Calculated properties

* In on As's site near the interface of HfO2 on In-terminated InAs(001), 8.2 Å into the InAs from interface 1, the upper cation-terminated (001) face of InAs against HfO2, at a site bonded to 4 In: HSE (remark: one site in one model; not converged with the cell's size; this method missed its lab check) E$_T$,vert(+2→+1) − E$_V$(InAs) 0.34 eV, Franck-Condon relaxation energy in charge state +1 after the vertical transition from +2 0.34 eV, E$_T$,vert(+1→+2) − E$_V$(InAs) -0.25 eV, Franck-Condon relaxation energy in charge state +2 after the vertical transition from +1 0.25 eV, ΔQ between the relaxed geometries of charge states +2 and +1 4.7 amu^½ Å